intermetallic Pt4Ni4Ga, (100) film, about 8 Å thick (on the ordered crystal's own axes), with Co for the outermost Ni by r2SCAN → density of states N(E) averaged over approximately EF ± 0.2 eV 0.936 states/eV per atom, DOS spin polarization near EF -59.99 %, largest local magnetic moment (spin contribution) 2.044 Bohr magnetons
(0 0 1) intermetallic In6GaSn2 surface (C2/m, No. 12), 10.1 Å film by r2SCAN (remark: doubtful) → work function φ 3.87 eV
HfZr2CN2 (I4/mmm), (110) surface, 4.6 Å film by MS-B86bl → calculated electronic band gap 0.00 eV
AlCuSSe (Cc, No. 9) by HSE06 → calculated widest DOS gap near the Fermi level EF 2.688 eV, calculated energy gap between occupied and unoccupied states 2.688 eV
intermetallic TiNbZn2 (P4/mmm, No. 123), neutral vacant zinc site (VZn), 32-atom cell by PBEsol → density of states N(E) averaged over approximately EF ± 0.4 eV 0.786 states/eV per atom
barium molybdenum oxide Ba2MoO4 (I4/mmm, No. 139) by vdW-DF2 → density of states N(E) averaged over approximately EF ± 0.4 eV 0.410 states/eV per atom
Y2Ag2Mg3 (C2/m) by r2SCAN+D3(BJ)-ATM+SOC → cell volume per atom 22.9 Å^3/atom
Mn2As (dimanganese arsenide), (110) film, about 8 Å thick, with Cu for the outermost Mn by r2SCAN → calculated electronic band gap 0.00 eV
vanadium chromium gallium oxide V2CrGaO6 (R3, No. 146), neutral vacant vanadium site (Va_V) (site 2 of 2), 40-atom cell by PBEsol → density of states N(E) averaged over approximately EF ± 0.4 eV 0.416 states/eV per atom, DOS spin polarization near EF -94.40 %, total magnetization of the cell 1 Bohr magnetons, largest local magnetic moment (spin contribution) 2.247 Bohr magnetons
intermetallic Zr2MnPt9 (P4/mmm, No. 123), neutral nitrogen interstitial (N_i), 24-atom cell by PBEsol+DMFT → maximum PM-phase persistent d-shell moment 4.021 Bohr magnetons, max. instantaneous d moment 4.117 Bohr magnetons
monoclinic tungsten trioxide (P21/c, No. 14), lead replacing tungsten (PbW) (site 2 of 2), 1 in 8 by r2SCAN → largest local magnetic moment (spin contribution) 0.173 Bohr magnetons
Ag2SiTe3 (Cmc21), (010) surface, 3.8 Å film by r2SCAN → surface energy 0.21 J/m2
ScFe4As2 (P42/mnm), (100) surface, 3.5 Å film by HSE06 → density of states N(E) averaged over approximately EF ± 0.2 eV 0.214 states/eV per atom, DOS spin polarization near EF 45.51 %, largest local magnetic moment (spin contribution) 3.027 Bohr magnetons
scandium manganese germanide ScMnGe (P31m, No. 157), neutral carbon interstitial (C_i), 27-atom cell, from the pure elements by PET-OMat-S (machine-learned potential) → energy of formation 0.25 eV
Cr2Mn3Al (P4/mmm) by MACE-MPA-0 (machine-learned potential) → single-crystal elastic constant C44 119.8 GPa, Poisson's ratio from the Hill-averaged bulk and shear moduli 0.209, isotropic aggregate VP 6.503 km s⁻¹, shear sound speed (polycrystalline) 3.945 km s⁻¹, Debye temperature (elastic) 570.7 K
SiO2 (P6322), Na substituting for Si, 1 in 12 by SCAN+rVV10 → total magnetization of the cell 3 Bohr magnetons, largest local magnetic moment (spin contribution) 0.642 Bohr magnetons